Task: estimate the HSE06 hybrid DFT result for Y on Al's site next to Zn on Al's site in alpha-Al2O3 (space group R-3c) (in its lowest form at each charge) (remark: not checked against measurements).
Answer: (+1/0) donor level above the valence band 0.68 eV, pressure coefficient of the (+1/0) transition level relative to the valence band maximum -10 meV/GPa and pressure coefficient of the depth of the (+1/0) charge transition level below the conduction band edge 61 meV/GPa

Task: estimate the transition-state theory with Eckart tunneling on PW6B95-D3(BJ)//ωB97X-D3(BJ) result for the gas-phase protolysis MoH2(EtCp)2 + N2H4 → MoH2(NH2NH)(EtCp) + EtCpH (EtCpH: 1-ethylcyclopentadiene) (remark: the same calculation in ωB97M-V missed its lab check on rates).
Answer: log10 of the bimolecular rate constant in cm³/(molecule·s) at 100 °C (high-pressure limit) -37.7, log10 of the bimolecular rate constant in cm³/(molecule·s) at 200 °C (high-pressure limit) -33.0, log10 of the bimolecular rate constant in cm³/(molecule·s) at 300 °C (high-pressure limit) -29.9 and log10 of the bimolecular rate constant in cm³/(molecule·s) at 400 °C (high-pressure limit) -27.6

Q: What does LAK on r²SCAN+rVV10 geometries give for hexagonal MoSe2 (2H, P63/mmc) with 6.25% F occupancy of the Se site (2.0×10²¹ F atoms/cm³) (no SOC, bulk layered, periodic neutral dopants at the undoped r2SCAN+rVV10 lattice constants, m site) (remark: not checked against measurements; another form is close in energy, and other methods may prefer it)?
A: The majority-spin energy shift due to doping of the lowest-lying state of the split conduction band bottom is -1.041 eV, the spectral weight of the lowest CBM-derived majority-spin level is 7 %, the doping-induced conduction band edge shift ΔEc for the second split level from the bottom (majority spin) is -0.117 eV, the spectral weight of the second-lowest level into which the conduction band edge splits, majority spin is 34 %, the third-lowest conduction band edge sublevel shift on doping (majority spin) is -0.019 eV and the majority-spin spectral weight of the third-lowest split conduction-band-edge level is 9 %.

Q: What does HSE06 on r²SCAN geometries give for an O atom (bonded to 2 Ga and 1 Zn; 2.51 Å from the defect) at an O vacancy with one H 2.4 Å away (charge -1; as H on metal; the missing O was bonded to 1 In, 1 Ga and 2 Zn; the metals nearest to the vacant site are Zn at 1.5 Å, Zn at 1.6 Å, In at 2.0 Å, Ga at 3.0 Å and Ga at 3.6 Å) in amorphous 1:1:2 indium-gallium-zinc oxide (remark: such values missed their lab check; a learned potential made the glass; it may ionize in a larger cell; metals trap two of the electrons, and in HSE06 such forms are almost never as stable as charge +1; includes a lasting rearrangement of the glass)?
A: The ¹⁷O quadrupolar coupling constant C_Q is 5.69 MHz.

Q: What does ωB97M-V/SMD//B3LYP-D4 with 12 explicit outer waters and a learned potential's vibrations give for the aqueous conversion of [Sr(C6H6O7)(H2O)6] (square antiprismatic, singlet, ligand bound by 2 carboxyl O, protonated at alcohol O and carboxyl O) to [Sr(C6H6O7)(H2O)7] (square antiprismatic, singlet, ligand bound by 1 carboxyl O, protonated at alcohol O and carboxyl O) (balanced by liquid water; ligand, in any protonation state: citrate) (remark: not checked against measurements; unsure by about 10 kJ/mol)?
A: The standard Gibbs energy change (ΔG°, 25 °C) is 7.0 kJ mol⁻¹.

Q: What does r²SCAN + harmonic transition-state theory give for bromine diffusing interstitially in N1 Ti2 (space group P42/mnm) (along [001], the fastest diffusion direction, p(HBr) = p(H2) = 1 bar, assuming a dilute solution and no compound formation) (remark: not checked against measurements; the small cell strains the saddle, raising its energy; one saddle of the network is mostly a move of host atoms, with an assumed prefactor; rough, as the barrier is comparable to kT)?
A: The log₁₀[Φ/(atoms m⁻¹ s⁻¹)] at 100 °C is -44.9, the log₁₀[Φ/(atoms m⁻¹ s⁻¹)] at 400 °C is -17.7 and the log₁₀[Φ/(atoms m⁻¹ s⁻¹)] at 800 °C is -4.9.

Task: estimate the r2SCAN meta-GGA result for Ge3 N4 (space group P63/m) (β-Si3N4 type, [2-1-10] tension, other stress components relaxed).
Answer: length of the most stretched Ge–N bond at 0% tensile strain 1.849 Å, length of the most stretched Ge–N bond at 1% tensile strain 1.853 Å, length of the most stretched Ge–N bond at 2.5% tensile strain 1.861 Å, length of the most stretched Ge–N bond at 5% tensile strain 1.878 Å, length of the most stretched Ge–N bond at 7.5% tensile strain 1.900 Å and length of the most stretched Ge–N bond at 10% tensile strain 1.926 Å

Task: estimate the r2SCAN meta-GGA result for an O atom (bonded to 2 In and 1 Ga; 1.89 Å from the defect) at interstitial H (charge +1; as a hydroxyl; nearest metals In at 2.5 Å, In at 2.7 Å, In at 2.7 Å, In at 2.8 Å and In at 2.9 Å) in amorphous indium-gallium oxide (2:1 In:Ga) (remark: such values missed their lab check; a learned potential made the glass).
Answer: ¹⁷O quadrupolar coupling constant C_Q 4.39 MHz and quadrupolar asymmetry parameter ηQ 0.53

Task: estimate the HSE06 at r²SCAN's lattice result for a vacancy on the nitrogen sublattice neighboring a silicon dopant on an aluminum site in Al1 N1 (charge state -1, Cs symmetry).
Answer: mean separation of the defect's silicon atom from 3 neighbouring nitrogen atoms 1.846 Å

Task: estimate the r²SCAN-D4/SMD//B3LYP-D4 result for HF2⁻-induced Si-O bond cleavage of the Si(CF3)(OH)2-OSiH3 cluster (low-k film or silane monolayer model) in aqueous solution (explicit solvation by 3 further H2O, 1 mol dm⁻³ etchant, by an associative mechanism) (remark: this method missed its lab check).
Answer: ΔG‡ at 25 °C (maximum rise in G from the reactants or any prior minimum) 30.6 kJ mol⁻¹ and log10 of the Eyring rate constant per bond (s⁻¹) at 25 °C and 1 M etchant 7.4

Task: estimate the r²SCAN+rVV10//rev-vdW-DF2 result for Si3H8* → SiH3SiH2SiH2* + H* on Ni/Si-terminated NiSi(111) with 1.9 EtCp/nm² preadsorbed (lateral cell area: 1.54 nm²) (remark: not checked against measurements).
Answer: ΔE of reaction with adsorbates at infinite separation -1.22 eV

Task: estimate the RPBE//rev-vdW-DF2 result for SiH2I on I-precovered (5.1 I/nm²) Ru/Si-terminated CsCl-type RuSi(110) (lateral cell area: 0.97 nm²) (remark: the same calculation in rev-vdW-DF2 missed its lab check on clean surfaces).
Answer: ΔE_form with SiH4, HI and H2 gases as the energy reference -0.23 eV and ΔE_ads relative to the clean surface (positive = weaker adsorption) 1.19 eV

Q: What does DFT (PBEsol) give for the band of the umbrella of CH3 bonded to two Al (one mode per cell) at the reacting site after the step O-SiMe3* + Al2Me6 → O-Al2Me5* + SiMe4 (earlier: SiMe3(NMe2) binds at O-H and loses NMe2 as HNMe2) on hydroxylated (101) face of α-cristobalite SiO2 with 4.9 OH nm⁻² present as single silanols (A_cell = 1.6 nm²) (remark: not checked against measurements; the product may have lower forms; rough, from few k-points)?
A: The IR intensity per cell summed over both in-plane directions is 52 km/mol.

Task: estimate the HSE06 hybrid DFT result for the silicon self-interstitial neighboring a substitutional bismuth impurity in Si (N↑ − N↓ equivalent to 1 μB at q = +2 and 0 μB at q = +1, higher-lying local minimum at q = +1) (remark: one charge is never the lowest (negative U); it has rearranged away from the named sites; the pair isn't bound at some charges; such barriers missed their lab check, and real ones can be far lower).
Answer: Marcus barrier for hole capture in charge state +1 0.05 eV

Task: estimate the RPBE//rev-vdW-DF2 result for O3* → O2* + O* on Ru(10-15) precovered with 0.6 cymene nm⁻² (1.69 nm² cell, cymene: p-cymene) (remark: the search may have missed a lower arrangement of the layer; no saddle, as the path falls straight to the products; a reactant or product has no intact minimum).
Answer: Ea,app along the proposed path (gas-phase reactant as reference) -2.78 eV

Q: What does optB86b-vdW on r²SCAN geometries give for scandium diffusion by exchange with a vacancy in C1 W1 (space group P-6m2) (on the W sublattice, in a pair with one W vacancy) (remark: not checked against measurements; activation energies built on it missed their lab check)?
A: The migration energy in the (001) plane is 3.86 eV, the upper bound on the barrier to 3D long-range migration, Em is 3.95 eV and the highest transition-state energy among the impurity hops, referenced to the ground-state impurity–vacancy complex is 1.48 eV.